At the PBEsol level, Cs4BeAsP (space group R3m) shows an electron effective mass m* of 0.30 m_e. According to HSEsol, a scandium-on-yttrium substitution (Sc_{Y}) (site 2 of 2) in monoclinic Y3GeTe2 (space group C2/m, No. 12) (1/18 substitution) has an electronic density of states near the Fermi level (within about 0.4 eV) of 0.290 states/eV per atom.